According to DFT (PBEsol), Si3C2Ge (space group Cmc2_1, orthorhombic) (at a pressure of 8 GPa) has a V/N of 12.4 Å^3/atom. According to PET-MAD-S 1.6 (machine-learned potential), MgCdHg2S4 (space group Pmm2, orthorhombic) has a formation energy of -0.73 eV per atom. At the DFT (PBEsol) level, Ta2Nb3C2N3 (space group Amm2, orthorhombic) (remark: doubtful: it includes the strain energy of another functional's geometry) shows a formation energy of -0.93 eV per atom. According to DFT (PBE), Bi2CrO6 (space group I-42m) has a formation energy of -1.47 eV per atom.